Compound  Space group  Functional  Excess enthalpy over a mechanical mixture of I-42d CdSnAs2 and I-42d ZnSnAs2 [meV/atom]
ZnCdSn2As4  I-4, #82  rev-vdW-DF2  5.551